Relaxed structures from a DFT study of vanadium (V, which isn't a vacancy) on Al's site in Al2SbAs (P-4m2)

They can include metastable forms and reference structures, such as a clean host or a free molecule. Learned potentials proposed many of the starting structures, and made any amorphous part.

A periodic cell (Al23As12Sb12V, charge +2), relaxed in r2SCAN+rVV10:
48
Lattice="-4.1789 -8.3578 -5.9181 4.1789 -8.3578 5.9181 -8.3578 4.1789 5.9181" pbc="T T T"
As -6.271 -6.27 -3.017
Al -2.13 -12.558 -1.608
Al -6.266 -8.395 -1.604
Al -2.099 -8.384 -1.583
Al -6.257 -4.152 -1.604
Al -2.106 -4.145 -1.585
Sb -4.189 -12.526 0.005
Sb -4.19 -8.351 -0.01
Sb -8.354 -4.203 -0.008
Sb -4.191 -4.198 0.006
Sb 0.012 -16.598 0.063
Sb 0.011 -12.64 0.07
Al -4.18 -10.437 1.583
Al -8.352 -6.288 1.585
Al -4.186 -6.284 1.605
Al -0.007 -6.269 1.594
Al -8.291 -2.091 1.554
Al -4.186 -2.104 1.588
V 0.005 -14.625 1.716
Al 0 -10.441 1.658
Al 0.004 -2.091 1.653
As -6.28 -10.441 2.936
As -2.087 -6.272 2.948
As -10.424 -2.087 2.915
As -2.098 -2.1 2.949
As -2.105 -10.441 2.96
As -10.42 -6.279 2.969
As -6.287 -6.282 2.965
As -6.261 -2.098 2.966
Al -6.227 -12.512 4.283
Al -6.229 -8.375 4.296
Al -2.084 -8.347 4.306
Al 2.046 -8.328 4.307
Al -6.263 -4.191 4.307
Al -2.091 -4.191 4.304
Al -6.272 -0.004 4.307
Sb -0.01 -8.368 5.932
Sb -4.169 -8.347 5.917
Sb -8.347 -4.202 5.904
Sb -4.176 -4.178 5.896
Sb -8.357 0.023 5.905
Sb -4.183 0.01 5.888
Al -4.182 -6.251 7.492
Al -0.073 -6.262 7.484
Al -4.173 -2.089 7.472
As -2.122 -6.261 8.893
As -6.244 -6.248 8.888
As -6.249 -2.081 8.855

A periodic cell (Al23As12Sb12V, atomic moments summing to 1.9 μB), relaxed in r2SCAN+rVV10 with forces of up to 0.11 eV/Å left:
48
Lattice="-4.1789 -8.3578 -5.9181 4.1789 -8.3578 5.9181 -8.3578 4.1789 5.9181" pbc="T T T"
As -6.33 -6.271 -2.96
Al -2.088 -12.54 -1.597
Al -6.292 -8.363 -1.605
Al -2.07 -8.36 -1.591
Al -6.29 -4.18 -1.605
Al -2.071 -4.174 -1.59
Sb 0.008 -16.686 0.011
Sb -4.185 -8.356 -0.022
Sb -8.363 -4.172 0.006
Sb -4.184 -4.182 -0.02
Al -0.002 -10.464 1.609
Al -4.186 -10.444 1.574
Al -8.356 -6.267 1.588
Al -4.183 -6.271 1.578
Al 0.003 -6.269 1.594
Al -8.325 -2.082 1.593
Al -4.172 -2.095 1.578
Al 0.012 -2.072 1.608
V -0.001 -14.622 1.68
As -6.268 -10.447 2.947
As -2.092 -6.267 2.946
As -2.104 -10.451 2.952
As -10.431 -6.268 2.969
As -6.269 -6.271 2.955
As -10.39 -2.089 2.974
As -6.245 -2.093 2.961
As -2.089 -2.09 2.951
Al -6.263 -12.531 4.31
Al -6.259 -8.362 4.31
Al -2.089 -8.358 4.3
Al 2.087 -8.355 4.321
Al -6.269 -4.183 4.315
Al -2.091 -4.178 4.305
Al -6.27 -0.001 4.317
Sb -8.346 -8.384 5.926
Sb -4.167 -8.357 5.908
Sb -0.009 -8.362 5.909
Sb -8.346 -4.193 5.928
Sb -4.177 -4.18 5.907
Sb -0.008 -4.18 5.909
Sb -8.346 0.013 5.929
Sb -4.188 -0.003 5.923
Al -4.192 -6.268 7.499
Al -0.047 -6.269 7.5
Al -4.183 -2.094 7.505
As -6.263 -6.268 8.882
As -2.115 -6.267 8.879
As -6.266 -2.09 8.876

A periodic cell (Al23As12Sb12V, charge -2, atomic moments summing to 2.7 μB), relaxed in r2SCAN+rVV10 with forces of up to 0.12 eV/Å left:
48
Lattice="-4.1789 -8.3578 -5.9181 4.1789 -8.3578 5.9181 -8.3578 4.1789 5.9181" pbc="T T T"
V -4.169 -6.264 -4.102
As -6.414 -6.273 -2.96
Al -2.049 -12.526 -1.614
Al -6.3 -8.329 -1.613
Al -2.042 -8.325 -1.603
Al -6.318 -4.209 -1.617
Al -2.055 -4.207 -1.602
Sb -0.023 -16.62 0.012
Sb -0.003 -12.631 0.004
Sb -8.365 -8.354 0.025
Sb -4.174 -8.348 -0.034
Sb -8.386 -4.157 0.002
Sb -4.183 -4.181 -0.038
Sb 0.016 -4.157 0.027
Al -4.191 -10.451 1.558
Al -0.01 -10.521 1.564
Al -4.181 -6.26 1.572
Al 0.009 -6.268 1.589
Al -8.357 -6.245 1.598
Al -8.278 -2.085 1.613
Al -4.138 -2.088 1.569
Al 0.027 -2.018 1.571
As -2.107 -10.466 2.937
As -6.264 -10.447 2.945
As -2.091 -6.267 2.945
As -2.065 -2.076 2.95
As 2.061 -10.48 2.956
As -6.256 -6.255 2.955
As 2.083 -6.278 2.958
As -10.436 -6.239 2.964
As -10.296 -2.086 2.985
As -6.192 -2.089 2.963
Al -6.322 -12.536 4.325
Al -6.303 -8.355 4.314
Al -2.095 -8.372 4.294
Al 2.112 -8.383 4.308
Al -6.256 -4.175 4.32
Al -2.077 -4.17 4.302
Al -6.265 0 4.324
Sb -4.182 -8.373 5.895
Sb -0.004 -8.353 5.889
Sb -8.334 -4.201 5.945
Sb -4.164 -4.184 5.92
Sb 0.012 -4.197 5.894
Al -4.225 -6.289 7.505
Al -0.093 -6.278 7.515
Al -4.189 -2.091 7.523
As -2.16 -6.278 8.88

A periodic cell (Al23As12Sb12V, charge -1, atomic moments summing to 2.5 μB), relaxed in r2SCAN+rVV10 with forces of up to 0.12 eV/Å left:
48
Lattice="-4.1789 -8.3578 -5.9181 4.1789 -8.3578 5.9181 -8.3578 4.1789 5.9181" pbc="T T T"
V -4.153 -6.265 -4.068
As -6.434 -6.274 -2.995
Al -2.062 -12.533 -1.581
Al -6.316 -8.339 -1.632
Al -2.032 -8.343 -1.607
Al -6.326 -4.207 -1.635
Al -2.039 -4.197 -1.606
Sb -4.183 -8.348 -0.06
Sb -4.185 -4.192 -0.061
Sb -0.013 -16.619 0.039
Sb -0.002 -12.627 0.035
Sb -8.367 -4.163 0.007
Al -4.134 -2.099 1.548
Al -0.011 -10.5 1.572
Al -4.202 -10.438 1.553
Al -8.351 -6.258 1.593
Al -4.187 -6.27 1.557
Al 0.009 -6.268 1.593
Al -8.241 -2.08 1.597
Al 0.034 -2.037 1.571
As -2.117 -10.456 2.93
As -2.099 -6.268 2.934
As -2.067 -2.087 2.933
As 2.061 -10.456 2.97
As -6.269 -10.443 2.952
As -10.428 -6.264 2.968
As -6.258 -6.271 2.956
As 2.082 -6.271 2.971
As -10.253 -2.091 2.97
As -6.176 -2.095 2.961
Al -6.309 -12.525 4.344
Al -6.297 -8.36 4.338
Al -2.101 -8.367 4.286
Al 2.106 -8.364 4.339
Al -6.257 -4.182 4.32
Al -2.089 -4.171 4.293
Al -6.265 0 4.322
Sb -4.171 -8.359 5.904
Sb -0.023 -8.353 5.894
Sb -8.334 -4.196 5.941
Sb -4.167 -4.183 5.917
Sb -0.013 -4.185 5.899
Sb -8.336 0.015 5.942
Sb -4.185 -0.005 5.935
Al -4.23 -6.277 7.51
Al -0.123 -6.269 7.506
Al -4.191 -2.095 7.521
As -2.17 -6.262 8.893

A periodic cell (Al23As12Sb12V, charge +1, atomic moments summing to 1.2 μB), relaxed in r2SCAN+rVV10:
48
Lattice="-4.1789 -8.3578 -5.9181 4.1789 -8.3578 5.9181 -8.3578 4.1789 5.9181" pbc="T T T"
Sb -4.172 -8.278 -5.845
As -6.339 -6.278 -3.003
Al -2.086 -12.553 -1.593
Al -6.279 -8.388 -1.611
Al -2.078 -8.372 -1.59
Al -6.272 -4.166 -1.616
Al -2.081 -4.155 -1.587
Sb -4.186 -8.351 -0.024
Sb -8.363 -4.191 -0.016
Sb -4.188 -4.194 -0.013
Sb 0.018 -12.611 0.07
Al -0.002 -10.456 1.621
Al -4.182 -10.438 1.574
Al -8.356 -6.276 1.589
Al -4.186 -6.28 1.592
Al 0.002 -6.267 1.592
Al -8.284 -2.085 1.563
Al -4.17 -2.1 1.577
Al 0.018 -2.078 1.62
V 0.004 -14.622 1.767
As -6.269 -10.444 2.936
As -2.09 -6.271 2.942
As -10.369 -2.085 2.942
As -2.086 -2.102 2.943
As -2.105 -10.444 2.95
As 2.096 -10.431 2.971
As -10.422 -6.277 2.974
As -6.279 -6.279 2.962
As -6.239 -2.096 2.96
Al -6.273 -12.511 4.303
Al -6.265 -8.375 4.306
Al -2.088 -8.352 4.299
Al 2.09 -8.334 4.323
Al -6.269 -4.186 4.31
Al -2.091 -4.187 4.3
Al -6.277 -0.003 4.312
Sb -0.007 -8.367 5.912
Sb -4.174 -8.348 5.902
Sb -8.347 -4.192 5.918
Sb -4.176 -4.181 5.898
Sb -0.005 -4.171 5.907
Sb -8.352 0.015 5.921
Sb -4.185 0.004 5.899
Al -4.202 -6.26 7.5
Al -0.093 -6.264 7.485
Al -4.177 -2.093 7.49
As -2.14 -6.26 8.892
As -6.256 -2.083 8.866

A periodic cell (Al47As24Sb24V, atomic moments summing to 1.8 μB), relaxed in r2SCAN+rVV10:
96
Lattice="0 8.3578 11.8363 8.3578 -12.5367 0 8.3578 12.5367 0" pbc="T T T"
Sb 8.351 -12.48 0.007
Sb 8.358 -8.414 0.009
Sb 4.174 -4.175 0.007
Sb 8.357 -4.194 0.009
Sb 12.536 -4.177 0.007
Sb 4.178 0.001 0.001
Sb 8.355 0.001 0.003
Sb 12.533 0.009 0.002
Sb 4.181 4.177 -0.001
Sb 8.357 4.187 0.003
Sb 12.53 4.178 0
Sb 8.356 8.38 0.008
Al 8.361 -6.3 1.595
Al 4.183 -2.085 1.597
Al 8.363 -2.095 1.596
Al 12.539 -2.084 1.593
Al 4.212 2.089 1.595
Al 8.357 2.092 1.595
Al 12.504 2.093 1.599
Al 4.182 6.265 1.593
Al 8.36 6.279 1.596
Al 12.537 6.267 1.593
Al 8.358 10.482 1.596
V 8.367 -10.448 1.684
As 6.269 -6.269 2.959
As 10.451 -6.269 2.963
As 6.272 -2.088 2.965
As 10.451 -2.088 2.965
As 2.146 2.093 2.971
As 6.282 2.091 2.966
As 10.43 2.09 2.967
As 14.578 2.091 2.961
As 6.269 6.266 2.963
As 10.448 6.268 2.964
As 10.449 10.449 2.962
As 6.267 10.451 2.965
Al 6.267 -4.181 4.325
Al 10.447 -4.18 4.326
Al 2.099 0.001 4.325
Al 6.267 0.001 4.327
Al 10.446 0.001 4.328
Al 14.613 0.004 4.323
Al 2.096 4.181 4.33
Al 6.267 4.178 4.329
Al 10.447 4.178 4.328
Al 14.616 4.179 4.322
Al 6.27 8.358 4.323
Al 10.448 8.358 4.326
Sb 8.355 -4.178 5.921
Sb 4.179 0.001 5.931
Sb 8.354 -0.003 5.923
Sb 12.532 -0.004 5.93
Sb 4.177 4.183 5.931
Sb 8.354 4.181 5.923
Sb 12.536 4.189 5.923
Sb 16.71 4.18 5.913
Sb 4.18 8.358 5.92
Sb 8.356 8.364 5.922
Sb 12.535 8.358 5.925
Sb 8.354 12.543 5.909
Al 8.359 -6.27 7.511
Al 8.363 -2.092 7.516
Al 4.182 2.09 7.521
Al 8.36 2.088 7.515
Al 12.539 2.095 7.512
Al 4.186 6.274 7.52
Al 8.358 6.271 7.512
Al 12.535 6.271 7.522
Al 4.178 10.443 7.517
Al 12.541 10.446 7.518
Al 8.359 10.458 7.508
Al 8.358 14.629 7.503
As 6.274 -2.091 8.882
As 10.449 -2.093 8.886
As 6.272 2.088 8.889
As 10.45 2.091 8.88
As 2.091 6.271 8.879
As 6.275 6.271 8.887
As 10.441 6.266 8.886
As 14.628 6.267 8.88
As 10.446 10.449 8.88
As 6.27 10.451 8.879
As 6.273 14.631 8.877
As 10.443 14.632 8.877
Al 6.269 -0.006 10.247
Al 10.448 -0.002 10.243
Al 2.089 4.183 10.245
Al 10.448 4.176 10.25
Al 14.626 4.181 10.247
Al 2.085 8.358 10.247
Al 6.268 8.362 10.244
Al 10.446 8.358 10.243
Al 14.626 8.357 10.242
Al 6.271 12.541 10.241
Al 10.445 12.542 10.239
Al 6.268 4.179 10.25

A periodic cell (Al47As24Sb24V, charge +1, atomic moments summing to 1.3 μB), relaxed in r2SCAN+rVV10:
96
Lattice="0 8.3578 11.8363 8.3578 -12.5367 0 8.3578 12.5367 0" pbc="T T T"
Sb 8.351 -12.483 0.017
Sb 8.361 -8.409 0.019
Sb 8.357 -4.192 0.015
Sb 12.536 -4.175 0
Sb 8.354 0.001 0.009
Sb 12.531 0.007 0
Sb 8.354 4.191 0.005
Sb 8.353 8.374 0.012
Al 8.362 -6.296 1.602
Al 4.181 -2.088 1.612
Al 8.361 -2.095 1.602
Al 12.538 -2.086 1.609
Al 4.221 2.09 1.613
Al 8.36 2.095 1.602
Al 12.5 2.094 1.615
Al 4.185 6.267 1.608
Al 8.359 6.278 1.606
Al 12.537 6.269 1.612
Al 8.357 10.475 1.602
V 8.365 -10.448 1.702
As 6.268 -6.266 2.964
As 10.452 -6.272 2.965
As 6.269 -2.088 2.964
As 10.447 -2.086 2.966
As 2.15 2.091 2.975
As 6.287 2.091 2.973
As 10.428 2.094 2.973
As 14.573 2.096 2.968
As 6.269 6.268 2.969
As 10.447 6.27 2.967
As 6.266 10.453 2.966
As 10.448 10.452 2.965
Al 6.273 -4.179 4.328
Al 10.442 -4.182 4.324
Al 2.1 0 4.332
Al 6.272 -0.002 4.331
Al 10.44 -0.001 4.331
Al 14.611 0.001 4.329
Al 2.099 4.182 4.335
Al 6.27 4.181 4.335
Al 10.441 4.182 4.335
Al 14.614 4.185 4.332
Al 6.27 8.359 4.326
Al 10.441 8.36 4.329
Sb 8.353 -8.348 5.918
Sb 8.357 -4.175 5.925
Sb 4.185 0.002 5.928
Sb 8.355 0.002 5.93
Sb 12.526 0.005 5.927
Sb 4.181 4.18 5.934
Sb 8.354 4.179 5.931
Sb 12.531 4.19 5.927
Sb 4.175 8.358 5.914
Sb 8.354 8.358 5.924
Sb 12.535 8.359 5.915
Sb 8.353 12.544 5.912
Al 8.359 -6.267 7.525
Al 8.362 -2.092 7.526
Al 4.181 2.088 7.537
Al 8.359 2.089 7.53
Al 12.537 2.092 7.532
Al 4.184 6.277 7.534
Al 8.359 6.272 7.524
Al 12.534 6.277 7.536
Al 4.186 10.442 7.523
Al 12.539 10.445 7.527
Al 8.36 10.455 7.511
Al 8.36 14.631 7.511
As 6.269 -2.089 8.88
As 10.453 -2.09 8.878
As 6.27 2.084 8.894
As 10.446 2.091 8.888
As 2.089 6.274 8.885
As 6.273 6.27 8.888
As 10.442 6.269 8.889
As 14.626 6.273 8.885
As 10.445 10.448 8.877
As 6.273 10.452 8.877
As 6.274 14.632 8.877
As 10.441 14.629 8.881
Al 10.444 -0.006 10.245
Al 2.08 4.181 10.247
Al 14.631 4.179 10.246
Al 2.081 8.364 10.25
Al 6.274 8.363 10.245
Al 10.439 8.361 10.246
Al 14.627 8.362 10.246
Al 6.272 12.54 10.242
Al 10.439 12.538 10.242
Al 6.273 -0.009 10.252
Al 6.274 4.178 10.252
Al 10.44 4.178 10.251
Sb 4.174 4.183 11.834
Sb 4.179 8.359 11.833
Sb 4.179 12.537 11.834
Sb 12.529 12.541 11.833

A periodic cell (Al47As24Sb24V, atomic moments summing to 1.9 μB), relaxed in r2SCAN+rVV10:
96
Lattice="0 8.3578 11.8363 8.3578 -12.5367 0 8.3578 12.5367 0" pbc="T T T"
Sb 8.358 -12.485 0.012
Sb 8.361 -8.411 0.009
Sb 4.179 -4.177 0.002
Sb 8.359 -4.196 0.008
Sb 12.537 -4.178 0.001
Sb 4.182 0 0
Sb 8.358 -0.003 0.007
Sb 8.356 4.188 0.004
Sb 8.359 8.375 0.005
Al 8.359 -6.295 1.598
Al 4.181 -2.088 1.598
Al 8.357 -2.098 1.599
Al 12.535 -2.09 1.6
Al 4.215 2.092 1.596
Al 8.36 2.094 1.596
Al 12.501 2.088 1.591
Al 4.181 6.269 1.599
Al 8.358 6.281 1.599
Al 12.535 6.27 1.597
Al 8.36 10.473 1.599
V 8.358 -10.446 1.701
As 6.267 -6.268 2.959
As 10.45 -6.27 2.96
As 6.268 -2.09 2.963
As 10.445 -2.09 2.962
As 2.15 2.091 2.973
As 6.286 2.09 2.969
As 10.433 2.091 2.97
As 14.564 2.092 2.973
As 6.27 6.273 2.962
As 10.446 6.273 2.962
As 6.268 10.451 2.959
As 10.451 10.453 2.962
Al 6.271 -4.18 4.325
Al 10.447 -4.181 4.323
Al 2.105 0.001 4.33
Al 6.272 -0.002 4.328
Al 10.443 -0.002 4.327
Al 14.609 -0.001 4.327
Al 2.11 4.183 4.33
Al 6.272 4.184 4.325
Al 10.441 4.185 4.326
Al 14.608 4.185 4.328
Al 6.27 8.362 4.324
Al 10.445 8.362 4.324
Sb 8.359 -8.357 5.906
Sb 8.36 -4.181 5.921
Sb 4.189 0 5.93
Sb 8.359 0.001 5.926
Sb 12.527 0.001 5.928
Sb 4.194 4.184 5.933
Sb 8.357 4.181 5.926
Sb 12.524 4.177 5.93
Sb 4.179 8.356 5.918
Sb 8.358 8.359 5.922
Sb 12.537 8.356 5.915
Sb 8.357 12.544 5.91
Al 8.357 -6.271 7.514
Al 8.357 -2.091 7.516
Al 4.178 2.091 7.523
Al 8.357 2.091 7.521
Al 12.538 2.088 7.524
Al 4.182 6.274 7.523
Al 8.359 6.271 7.52
Al 12.534 6.273 7.519
Al 4.185 10.445 7.515
Al 12.534 10.443 7.515
Al 8.358 10.453 7.511
Al 8.359 14.632 7.511
As 6.264 -2.09 8.873
As 10.451 -2.09 8.869
As 6.268 2.091 8.883
As 10.447 2.09 8.882
As 2.087 6.271 8.88
As 6.271 6.268 8.883
As 10.447 6.269 8.883
As 14.625 6.271 8.88
As 6.272 10.449 8.88
As 10.444 10.45 8.878
As 6.273 14.631 8.88
As 10.444 14.63 8.882
Al 6.268 -0.004 10.239
Al 10.451 -0.005 10.236
Al 2.088 4.183 10.244
Al 6.271 4.178 10.247
Al 10.445 4.178 10.245
Al 14.628 4.183 10.245
Al 2.09 8.364 10.239
Al 6.273 8.358 10.242
Al 10.441 8.359 10.241
Al 14.625 8.363 10.239
Al 6.27 12.541 10.239
Al 10.443 12.54 10.242
Sb 12.532 8.35 11.833
Sb 4.182 12.54 11.835
Sb 12.535 12.54 11.834

A periodic cell (Al47As24Sb24V, charge -1, atomic moments summing to 2.4 μB), relaxed in r2SCAN+rVV10:
96
Lattice="0 8.3578 11.8363 8.3578 -12.5367 0 8.3578 12.5367 0" pbc="T T T"
Sb 8.36 -12.418 0.05
Sb 8.36 -8.475 0.046
Sb 8.362 -4.193 0.009
Sb 8.361 0.004 0
Sb 8.362 8.38 0.005
Al 8.362 -6.326 1.56
Al 4.185 -2.077 1.59
Al 8.363 -2.091 1.594
Al 12.541 -2.078 1.589
Al 4.279 2.092 1.594
Al 8.363 2.096 1.594
Al 12.447 2.091 1.594
Al 4.182 6.264 1.586
Al 8.361 6.28 1.589
Al 12.54 6.264 1.585
Al 8.362 10.508 1.562
V 8.367 -10.444 1.868
As 6.271 -6.272 2.947
As 10.451 -6.271 2.948
As 10.451 10.458 2.95
As 6.274 -2.088 2.96
As 10.451 -2.088 2.96
As 2.273 2.094 2.962
As 6.324 2.094 2.977
As 10.401 2.093 2.977
As 14.457 2.094 2.957
As 6.271 6.274 2.955
As 10.45 6.275 2.955
As 6.272 10.458 2.951
Al 6.274 -4.187 4.315
Al 10.448 -4.186 4.315
Al 2.14 0.022 4.307
Al 6.28 -0.001 4.332
Al 10.444 -0.001 4.333
Al 14.585 0.024 4.306
Al 2.137 4.167 4.307
Al 6.276 4.188 4.329
Al 10.445 4.188 4.328
Al 14.587 4.165 4.304
Al 6.27 8.37 4.313
Al 10.453 8.371 4.313
Sb 8.362 -8.36 5.869
Sb 8.362 -4.174 5.918
Sb 4.197 -0.011 5.94
Sb 8.362 -0.008 5.936
Sb 12.529 -0.012 5.939
Sb 4.196 4.196 5.936
Sb 8.362 4.186 5.927
Sb 12.528 4.192 5.934
Sb 4.182 8.36 5.914
Sb 8.362 8.367 5.91
Sb 12.541 8.36 5.914
Sb 8.363 12.555 5.867
Al 8.361 -6.281 7.494
Al 8.361 -2.096 7.537
Al 4.193 2.094 7.516
Al 8.363 2.092 7.524
Al 12.532 2.093 7.516
Al 4.188 6.28 7.526
Al 8.361 6.279 7.514
Al 12.535 6.278 7.523
Al 4.167 10.439 7.53
Al 12.556 10.44 7.529
Al 8.362 10.473 7.488
Al 8.362 14.635 7.482
As 6.273 -2.097 8.898
As 10.448 -2.095 8.898
As 6.273 2.088 8.888
As 10.451 2.087 8.888
As 2.089 6.273 8.873
As 6.279 6.277 8.884
As 10.444 6.277 8.883
As 14.632 6.272 8.871
As 6.277 10.456 8.868
As 10.445 10.456 8.868
As 6.278 14.636 8.861
As 10.446 14.635 8.861
Al 2.087 4.185 10.233
Al 6.275 4.18 10.244
Al 10.447 4.181 10.242
Al 14.636 4.185 10.233
Al 6.273 8.367 10.24
Al 10.447 8.367 10.239
Al 6.274 12.55 10.229
Al 10.45 12.55 10.23
Al 6.306 -0.002 10.268
Al 10.416 -0.002 10.271
Al 14.667 8.35 10.269
Al 2.052 8.353 10.27
Sb 4.179 4.185 11.833
Sb 12.544 4.183 11.831
Sb 4.183 8.365 11.825
Sb 12.538 8.365 11.824
Sb 4.19 12.533 11.823
Sb 8.362 12.544 11.83
Sb 12.535 12.532 11.823

A periodic cell (Al23As12Sb12V, charge +1, net moment 1 μB), relaxed in HSE06 with forces of up to 0.10 eV/Å left:
48
Lattice="-4.1789 -8.3578 -5.9181 4.1789 -8.3578 5.9181 -8.3578 4.1789 5.9181" pbc="T T T"
As -6.333 -6.296 -2.99
Al -2.104 -12.561 -1.588
Al -6.278 -8.399 -1.604
Al -2.095 -8.371 -1.592
Al -6.267 -4.17 -1.62
Al -2.087 -4.145 -1.578
Sb -0.008 -16.634 0.044
Sb -4.19 -8.353 -0.012
Sb -8.351 -4.198 -0.011
Sb -4.191 -4.192 -0.012
Al -0.003 -10.467 1.631
Al -4.189 -10.444 1.576
Al -8.348 -6.282 1.582
Al -4.182 -6.275 1.589
Al 0.003 -6.267 1.596
Al -8.293 -2.094 1.552
Al -4.177 -2.098 1.573
Al 0.017 -2.068 1.637
V 0.003 -14.615 1.755
As -6.281 -10.442 2.937
As -2.088 -6.274 2.944
As -10.375 -2.067 2.95
As -2.094 -2.107 2.943
As -2.109 -10.444 2.95
As -10.413 -6.281 2.977
As -6.273 -6.278 2.955
As -6.249 -2.094 2.957
Al -6.252 -12.506 4.307
Al -6.236 -8.371 4.3
Al -2.094 -8.354 4.305
Al 2.069 -8.336 4.324
Al -6.259 -4.187 4.307
Al -2.098 -4.189 4.302
Al -6.265 0 4.309
Sb -8.319 -8.428 5.944
Sb -0.017 -8.358 5.919
Sb -4.168 -8.348 5.917
Sb -8.35 -4.199 5.91
Sb -4.177 -4.18 5.906
Sb -0.018 -4.172 5.909
Sb -8.345 0.027 5.923
Sb -4.181 -0.001 5.907
Al -4.195 -6.257 7.496
Al -0.082 -6.258 7.482
Al -4.183 -2.091 7.483
As -6.258 -6.251 8.886
As -2.131 -6.253 8.892
As -6.255 -2.088 8.872

A periodic cell (Al23As12Sb12V, net moment 2 μB), relaxed in HSE06:
48
Lattice="-4.1789 -8.3578 -5.9181 4.1789 -8.3578 5.9181 -8.3578 4.1789 5.9181" pbc="T T T"
As -6.334 -6.269 -2.957
Al -2.086 -12.535 -1.599
Al -6.285 -8.361 -1.606
Al -2.075 -8.357 -1.589
Al -6.289 -4.179 -1.605
Al -2.076 -4.176 -1.589
Sb -4.185 -8.356 -0.015
Sb 0.008 -8.372 0.012
Sb -8.363 -4.176 0.006
Sb -4.185 -4.181 -0.018
Sb 0.007 -4.163 0.013
Al -0.002 -10.476 1.598
Al -4.185 -10.445 1.576
Al -8.359 -6.269 1.591
Al -4.178 -6.268 1.576
Al 0.006 -6.268 1.593
Al -8.324 -2.085 1.592
Al -4.172 -2.094 1.577
Al 0.01 -2.06 1.6
V 0 -14.623 1.678
As -6.269 -10.447 2.949
As -2.098 -10.45 2.949
As -6.264 -6.271 2.948
As -2.088 -6.271 2.947
As -2.088 -2.091 2.949
As 2.086 -10.452 2.961
As -10.44 -6.263 2.966
As 2.089 -6.27 2.967
As -10.383 -2.088 2.976
As -6.245 -2.092 2.961
Al -6.266 -12.533 4.311
Al -6.263 -8.359 4.309
Al -2.094 -8.36 4.307
Al 2.092 -8.362 4.319
Al -6.266 -4.185 4.316
Al -2.092 -4.18 4.307
Al -6.267 0.001 4.32
Sb -8.351 -12.501 5.917
Sb -8.349 -8.391 5.913
Sb -4.176 -8.354 5.914
Sb -0.004 -8.36 5.907
Sb -4.176 -4.178 5.914
Sb -0.005 -4.181 5.908
Sb -4.179 -0.005 5.925
Al -4.195 -6.265 7.505
Al -0.043 -6.27 7.498
Al -4.187 -2.094 7.511
As -2.112 -6.268 8.876

A periodic cell (Al23As12Sb12V, charge -1, net moment 3 μB), relaxed in HSE06:
48
Lattice="-4.1789 -8.3578 -5.9181 4.1789 -8.3578 5.9181 -8.3578 4.1789 5.9181" pbc="T T T"
V -4.16 -6.263 -4.068
As -6.456 -6.274 -2.983
Al -2.053 -12.526 -1.583
Al -6.316 -8.339 -1.63
Al -2.03 -8.338 -1.599
Al -6.33 -4.205 -1.634
Al -2.039 -4.197 -1.601
Sb -4.184 -8.347 -0.056
Sb -4.189 -4.191 -0.064
Sb -0.01 -16.615 0.029
Sb 0 -12.629 0.024
Sb -8.355 -8.366 0.025
Sb -8.37 -4.167 0.01
Sb 0.02 -4.162 0.03
Al -4.133 -2.101 1.546
Al -0.01 -10.511 1.562
Al -4.204 -10.439 1.554
Al -8.354 -6.259 1.599
Al -4.181 -6.265 1.553
Al 0.014 -6.27 1.594
Al -8.247 -2.082 1.596
Al 0.035 -2.025 1.559
As -2.114 -10.455 2.926
As -6.251 -6.272 2.949
As -2.094 -6.268 2.934
As -2.063 -2.086 2.93
As 2.058 -10.461 2.964
As -6.271 -10.443 2.956
As -10.436 -6.255 2.968
As 2.081 -6.275 2.983
As -10.244 -2.088 2.982
As -6.177 -2.091 2.956
Al -6.312 -12.531 4.342
Al -6.302 -8.356 4.336
Al -2.105 -8.367 4.29
Al 2.115 -8.375 4.339
Al -6.257 -4.182 4.314
Al -2.095 -4.17 4.294
Al -6.26 0 4.326
Sb -4.179 -8.358 5.907
Sb -0.016 -8.356 5.89
Sb -8.33 -4.2 5.947
Sb -4.174 -4.179 5.92
Sb -0.009 -4.184 5.893
Al -4.228 -6.274 7.511
Al -0.122 -6.271 7.495
Al -4.196 -2.097 7.529
As -2.163 -6.267 8.888

A periodic cell (Al23As12Sb12V, charge +2), relaxed in HSE06:
48
Lattice="-4.1789 -8.3578 -5.9181 4.1789 -8.3578 5.9181 -8.3578 4.1789 5.9181" pbc="T T T"
As -6.266 -6.268 -3.019
Al -2.13 -12.567 -1.604
Al -6.254 -8.399 -1.605
Al -2.113 -8.393 -1.584
Al -6.249 -4.148 -1.605
Al -2.115 -4.139 -1.586
Sb -4.19 -8.352 0
Sb -8.352 -4.208 -0.012
Sb -4.189 -4.197 0.007
Sb 0.014 -16.594 0.068
Sb 0.016 -12.646 0.064
Al -8.296 -2.094 1.539
Al -4.179 -10.439 1.582
Al -8.347 -6.292 1.581
Al -4.185 -6.282 1.605
Al -0.007 -6.267 1.59
Al -4.192 -2.104 1.586
V 0.005 -14.622 1.719
Al 0.001 -10.45 1.666
Al 0.003 -2.083 1.665
As -6.279 -10.44 2.933
As -2.085 -6.273 2.946
As -10.434 -2.091 2.911
As -2.104 -10.437 2.961
As -10.416 -6.286 2.97
As -6.285 -6.287 2.967
As -6.269 -2.098 2.966
As -2.104 -2.104 2.95
Al -6.225 -12.505 4.283
Al -6.22 -8.382 4.298
Al -2.09 -8.345 4.311
Al 2.049 -8.318 4.312
Al -6.264 -4.193 4.31
Al -2.096 -4.194 4.306
Al -6.268 -0.002 4.307
Sb -0.011 -8.37 5.927
Sb -4.168 -8.339 5.925
Sb -8.36 -4.209 5.903
Sb -4.178 -4.177 5.899
Sb -0.013 -4.165 5.918
Sb -8.361 0.032 5.903
Sb -4.174 0.006 5.888
Al -0.068 -6.26 7.469
Al -4.179 -6.244 7.495
Al -4.174 -2.088 7.47
As -2.112 -6.256 8.892
As -6.242 -6.242 8.892
As -6.252 -2.082 8.853
